- W3MoGeSi7 (Cm): LDA density of states within about 0.4 eV of the Fermi level 0.146 states/eV per atom